r2SCAN meta-GGA gives TiWSi in P-62m a mass density of 9.59 g/cc, a cohesive energy (E_coh) of 6.26 eV per atom and an electronic DOS g(EF) of 0.83 per eV per atom. r²SCAN+rVV10 gives La4BiO4I in Pmmn a mass density of 6.97 g/cc, a decomposition energy (negative if stable) of 14 meV per atom and a cohesive energy (E_coh) of 6.35 eV per atom. r2SCAN meta-GGA gives UPt2Sn2 in P4/nmm a mass density of 12.91 g/cc, a decomposition energy (negative if stable) of 62 meV per atom, a cohesive energy (E_coh) of 5.31 eV per atom and an electronic DOS g(EF) of 0.44 per eV per atom. r2SCAN meta-GGA predicts that YMnFeO4 in P21/m has a mass density of 4.93 g/cc and a cohesive energy (E_coh) of 5.89 eV per atom. r2SCAN meta-GGA predicts that LiAlSi2O6 in P1 has a mass density of 2.07 g/cc, a decomposition energy (negative if stable) of 38 meV per atom and a cohesive energy (E_coh) of 6.15 eV per atom. Experimentally, LiAlSi2O6 (low spodumene, monoclinic, C2/c) has a density of 3.15 g/cm³ (293 K). DFT (PBE) predicts that WOsGe in F-43m has a mass density of 14.11 g/cc, a cohesive energy (E_coh) of 6.79 eV per atom and an electronic DOS g(EF) of 0.08 per eV per atom. r2SCAN meta-GGA gives Y7Fe16Co6 in Fm-3m a mass density of 6.85 g/cc, a cohesive energy (E_coh) of 4.59 eV per atom and an electronic DOS g(EF) of 0.827 per eV per atom. DFT (PBE) predicts that LuRuGe in Pnma has a mass density of 10.63 g/cc, a decomposition energy (negative if stable) of 18 meV per atom, a cohesive energy (E_coh) of 5.57 eV per atom and an electronic DOS g(EF) of 0.82 per eV per atom.